First-principles data

compound & symmetry & system & method & remark & result \\
\hline
Ca2V3O8 & C2/m & - & HSE06 hybrid DFT & - & magnetic moment per atom 0.23 μB/atom \\
O & P4$_{2}$/mnm, #136 & - & HSE06+D3 & - & cell volume per atom 19.1 Å³/atom \\
Ba$_{2}$SrPbS$_{4}$ & P2/m, #10 & - & SCAN+rVV10 & doubtful & directionally averaged hole effective mass (harmonic mean) 0.603 m0 \\
C$_{14}$H$_{14}$N$_{4}$O$_{6}$ & P$\bar{1}$, #2 & +3% [100] uniaxial strain, lateral dimensions fixed & rVV10 & without LO-TO splitting & highest phonon wavenumber at q = 0 (without LO–TO splitting) 3317 cm⁻¹ \\
Ga$_{6}$Al$_{2}$Se$_{5}$S$_{3}$ & P3m1, #156 & pressurized to 1 GPa & PET-MAD-S 1.6+D3(BJ) (machine-learned potential) & - & cell volume per atom 22.6 Å³/atom \\
SiGe$_{3}$N$_{4}$O$_{2}$ & P1, #1 & +3% biaxial strain parallel to (001) & B1WC & - & computed bandgap energy 4.40 eV \\
ScBiO$_{4}$ & Cmmm, #65 & - & HSE06 hybrid DFT & - & CBM effective mass 0.28 m0 \\
CsReCl$_{6}$ & R$\bar{3}$m, #166 & - & DFT (PBEsol) & - & ΔH$_{f}$ -1.07 eV/atom \\
Cs$_{3}$Ag$_{2}$I & P4/mmm, #123 & +3% uniaxial deformation along [100] & DFT (PBEsol) & - & cell volume per atom 43.1 Å³/atom \\
potassium nickel cobalt hydride (K2NiCoH6) & P-3m1, #164 & - & rev-vdW-DF2+SOC & - & mean density of states in a window of roughly ±0.2 eV centred on E$_{F}$ 0.346 states/eV per atom; maximum local spin moment 0.685 Bohr magnetons; maximum absolute local orbital moment 0.091 Bohr magnetons \\
Zr$_{2}$Au$_{4}$Ag$_{3}$ & C2/m, #12 & - & DFT (PBEsol) & - & ΔH$_{f}$ -0.35 eV/atom \\
Au$_{2}$GaPb$_{2}$ & Cmc2$_{1}$, #36 & -2.25% uniaxial deformation along [100] & r2SCAN meta-GGA & - & cell volume per atom 25.8 Å³/atom \\